{"compound": "(001) MnP-type RhSb surface", "system": "15.8 Å film", "method": "DFT-HSE06", "density of states N(E) averaged over approximately E_F ± 0.2 eV [states/eV per atom]": 0.295}
{"compound": "LaPtSi2", "space_group": "C2/c, monoclinic", "system": "Ge_Si defect (3-fold site), 1 in 16", "method": "DFT-r2SCAN", "substitution energy E_sub [eV]": -0.01}
{"compound": "ordered Hf0.5Ti0.5CuGe2", "space_group": "P4mm, tetragonal", "method": "DFT (LDA)", "density of states N(E) averaged over approximately E_F ± 0.4 eV [states/eV per atom]": 0.413}
{"compound": "ordered CdS0.25Se0.75", "space_group": "Pmn21, orthorhombic", "system": "Te_Se defect (site 1 of 2), 1 in 12", "method": "DFT-HSE06", "calculated width of the largest electronic gap close to E_F [eV]": 1.658, "calculated HOMO-LUMO gap [eV]": 1.658}